Calculated properties

According to optB86b-vdW on r²SCAN geometries, aluminum impurity atoms dissolved in trigonal tantalum nitride Ta2N (#162) (element-rich limits at μi = μi(pure element) or where a vacancy formation energy reaches zero, other compounds neglected) (remark: not checked against measurements) has a Q_int (equilibrium, Ta-rich, from the most stable site) of 6.21 eV and a Q_int (equilibrium, N-rich, from the most stable site) of 7.76 eV.
According to RPBE on r²SCAN geometries, dissolved Fe in TiN (Fm-3m) (rich limits set by the pure elements or spontaneous vacancies, ignoring other compounds) (remark: not checked against measurements) has a Q_int (equilibrium, Ti-rich, from the most stable site) of 4.35 eV and a Q_int (equilibrium, N-rich, from the most stable site) of 6.11 eV.